At the LAK on r2SCAN geometries level, an O atom (bonded to 2 In and 1 Ga; to 3 In and 1 Ga without the defect; 3.59 Å from the defect) at interstitial H (charge -1; as a hydroxyl; nearest metals Ga at 2.5 Å, Ga at 2.7 Å, In at 2.7 Å, Zn at 2.7 Å and Ga at 2.8 Å) in non-crystalline InGaZnO4 (remark: such values missed their lab check; a learned potential made the glass; it may ionize in a larger cell; metals trap two of the electrons, and in HSE06 such forms are almost never as stable as charge +1; includes a lasting rearrangement of the glass) shows a ¹⁷O C_Q of 4.54 MHz.

At the HSE06 on r2SCAN geometries level, an O atom (bonded to 3 In at 2.06 to 2.08 Å) in amorphous In-Ga-Zn-O (In:Ga:Zn = 3:1:1) (pristine, quenched model 4) (remark: such values missed their lab check; a learned potential made the glass) shows a ¹⁷O C_Q of 5.64 MHz.